First-principles data

With HSE06 on r2SCAN geometries, we obtain for an In atom (bonded to 6 O; 3.77 Å from the defect) at interstitial H (charge -1; as H on metal; nearest metals In at 1.7 Å, Ga at 2.6 Å, In at 2.8 Å, In at 3.0 Å and In at 3.4 Å) in amorphous indium gallium oxide with an atomic In:Ga ratio of 2:1 (remark: such values missed their lab check, which had only other elements; a learned potential made the glass; usually not the lowest form at this charge; includes a lasting rearrangement of the glass) a quadrupole coupling C_Q of ¹¹⁵In of 186 MHz.

Calculations on an In atom (bonded to 5 O; to 6 O without the defect; 2.39 Å from the defect) at an O vacancy holding one H (charge +1; as H on metal; the missing O was bonded to 2 In and 2 Zn; nearest metals Zn at 2.0 Å, In at 2.2 Å, Zn at 2.3 Å, In at 2.4 Å and In at 2.8 Å) in amorphous In-Zn oxide (In:Zn = 1:5) with r²SCAN (remark: such values missed their lab check, which had only other elements; a learned potential made the glass) yield a quadrupole coupling C_Q of ¹¹⁵In of 159 MHz and a field-gradient asymmetry η of 0.76.

Calculations on an In atom (with a share of the trapped electrons; neighbours O at 2.21, 2.24, 2.31 and 2.33 Å; nearest metal In at 3.16 Å; 3.2 Å from the defect) at interstitial H (charge -1; as a hydroxyl; nearest metals Zn at 2.2 Å, Zn at 2.4 Å, Zn at 2.5 Å, Zn at 2.5 Å and Zn at 2.6 Å) in amorphous indium zinc oxide with an atomic In:Zn ratio of 1:2 with LAK on r2SCAN geometries (remark: such values missed their lab check, which had only other elements; a learned potential made the glass; it may ionize in a larger cell; metals trap two of the electrons, and in HSE06 such forms are almost never as stable as charge +1; includes a lasting rearrangement of the glass) yield a quadrupole coupling C_Q of ¹¹⁵In of 155 MHz and a field-gradient asymmetry η of 0.84.

Calculations on an In atom (bonded to 6 O; 3.20 Å from the defect) at an O vacancy holding two H (charge +2; as one H on metal and a hydroxyl; the missing O was bonded to 2 In and 2 Ga; nearest metals Ga at 1.7 Å, In at 2.3 Å, In at 2.4 Å, Ga at 2.6 Å and In at 3.5 Å) in amorphous In-Ga-Zn-O (In:Ga:Zn = 3:2:1) with LAK on r2SCAN geometries (remark: such values missed their lab check, which had only other elements; a learned potential made the glass) yield a quadrupole coupling C_Q of ¹¹⁵In of 218 MHz.

Calculations on an In atom (bonded to 6 O at 2.08 to 2.31 Å) in amorphous indium gallium oxide with an atomic In:Ga ratio of 3:1 (defect-free, quenched sample 5) with r²SCAN (remark: such values missed their lab check, which had only other elements; a learned potential made the glass) yield a quadrupole coupling C_Q of ¹¹⁵In of -114 MHz and a field-gradient asymmetry η of 0.76.

With HSE06 on r2SCAN geometries, we obtain for an In atom (neighbours O at 2.08, 2.11, 2.17, 2.25 and 2.35 Å; H at 1.81 Å; nearest metal Zn at 3.03 Å; 1.81 Å from the defect) at interstitial H (charge -1; as H on metal; nearest metals In at 1.8 Å, In at 1.8 Å, In at 3.2 Å, In at 3.5 Å and In at 3.6 Å) in amorphous indium zinc oxide with an atomic In:Zn ratio of 2:1 (remark: such values missed their lab check, which had only other elements; a learned potential made the glass; usually not the lowest form at this charge; includes a lasting rearrangement of the glass; the sign means little, as η is near 1) a quadrupole coupling C_Q of ¹¹⁵In of 168 MHz and a field-gradient asymmetry η of 0.88.

With r²SCAN, we obtain for an In atom (bonded to 5 O at 2.10 to 2.37 Å) in amorphous indium zinc oxide with an atomic In:Zn ratio of 5:1 (defect-free, quenched sample 6) (remark: such values missed their lab check, which had only other elements; a learned potential made the glass) a quadrupole coupling C_Q of ¹¹⁵In of 282 MHz and a field-gradient asymmetry η of 0.83.

With LAK on r2SCAN geometries, we obtain for an In atom (with a share of the trapped electrons; neighbours O at 2.10, 2.10, 2.29, 2.42 and 2.51 Å; nearest metal In at 2.88 Å; 3.04 Å from the defect) at interstitial H (charge -1; as a hydroxyl; nearest metals Ga at 2.5 Å, In at 2.6 Å, In at 2.7 Å, In at 3.0 Å and In at 3.2 Å) in amorphous In-Ga-Zn-O (In:Ga:Zn = 2:3:1) (remark: such values missed their lab check, which had only other elements; a learned potential made the glass; it may ionize in a larger cell; metals trap two of the electrons, and in HSE06 such forms are almost never as stable as charge +1; the sign means little, as η is near 1) a quadrupole coupling C_Q of ¹¹⁵In of 260 MHz and a field-gradient asymmetry η of 0.91.

With HSE06 on r2SCAN geometries, we obtain for an In atom (neighbours O at 2.12, 2.17, 2.17, 2.20 and 2.36 Å; H at 1.93 Å; nearest metal In at 3.16 Å; 1.93 Å from the defect) at an O vacancy holding two H (charge +2; as one H on metal and a hydroxyl; the missing O was bonded to 3 In and 1 Zn; nearest metals In at 2.1 Å, In at 2.2 Å, Zn at 2.7 Å, In at 2.7 Å and Zn at 2.9 Å) in amorphous In-Ga-Zn-O (In:Ga:Zn = 3:1:1) (remark: such values missed their lab check, which had only other elements; a learned potential made the glass) a quadrupole coupling C_Q of ¹¹⁵In of -87 MHz and a field-gradient asymmetry η of 0.50.

Calculations on an In atom (bonded to 6 O at 2.11 to 2.63 Å) in amorphous In-Ga-Zn-O (In:Ga:Zn = 4:1:1) (defect-free, quenched sample 5) with r²SCAN (remark: such values missed their lab check, which had only other elements; a learned potential made the glass) yield a quadrupole coupling C_Q of ¹¹⁵In of 199 MHz and a field-gradient asymmetry η of 0.54.

With r²SCAN, we obtain for an In atom (with a share of the trapped electrons; neighbours O at 2.08, 2.18 and 2.22 Å; nearest metal Zn at 2.97 Å; 5.04 Å from the defect) at an O vacancy holding one H (charge -1; as H on metal; the missing O was bonded to 1 In and 2 Zn; nearest metals Zn at 1.7 Å, Zn at 1.9 Å, In at 2.1 Å, Zn at 3.3 Å and Zn at 3.5 Å) in amorphous indium zinc oxide with an atomic In:Zn ratio of 1:1 (remark: such values missed their lab check, which had only other elements; a learned potential made the glass; it may ionize in a larger cell; metals trap two of the electrons, and in HSE06 such forms are almost never as stable as charge +1; the sign means little, as η is near 1) a quadrupole coupling C_Q of ¹¹⁵In of 268 MHz and a field-gradient asymmetry η of 0.96.

Calculations on an In atom (bonded to 6 O at 2.07 to 2.46 Å) (the higher in coupling of 2 such) in amorphous In-Ga-Zn-O (In:Ga:Zn = 10:1:1) (defect-free, quenched sample 7) with HSE06 on r2SCAN geometries (remark: such values missed their lab check, which had only other elements; a learned potential made the glass) yield a quadrupole coupling C_Q of ¹¹⁵In of -275 MHz.

With HSE06 on r2SCAN geometries, we obtain for an In atom (with a share of the trapped electrons; neighbours O at 2.09, 2.27, 2.30 and 2.61 Å; nearest metal In at 2.80 Å; 1.85 Å from the defect) at an O vacancy (charge 0; the missing O was bonded to 3 In; nearest metals In at 1.9 Å, In at 2.0 Å, In at 2.3 Å, In at 2.5 Å and In at 3.4 Å) in amorphous In2O3 (remark: such values missed their lab check, which had only other elements; a learned potential made the glass; it may ionize in a larger cell; includes a lasting rearrangement of the glass) a quadrupole coupling C_Q of ¹¹⁵In of -476 MHz and a field-gradient asymmetry η of 0.27.

With LAK on r2SCAN geometries, we obtain for an In atom (bonded to 6 O; 3.78 Å from the defect) at an O vacancy holding one H (charge -1; as H on metal; the missing O was bonded to 1 In, 1 Ga and 2 Zn; nearest metals Ga at 1.5 Å, Zn at 1.9 Å, In at 2.0 Å, Zn at 2.7 Å and Zn at 2.8 Å) in amorphous In-Ga-Zn-O (In:Ga:Zn = 5:1:6) (remark: such values missed their lab check, which had only other elements; a learned potential made the glass; it may ionize in a larger cell; metals trap two of the electrons, and in HSE06 such forms are almost never as stable as charge +1) a quadrupole coupling C_Q of ¹¹⁵In of 180 MHz.

With HSE06 on r2SCAN geometries, we obtain for an In atom (bonded to 5 O at 2.05 to 2.41 Å) in amorphous In-Ga-Zn-O (In:Ga:Zn = 5:1:3) (defect-free, quenched sample 6) (remark: such values missed their lab check, which had only other elements; a learned potential made the glass) a quadrupole coupling C_Q of ¹¹⁵In of -260 MHz.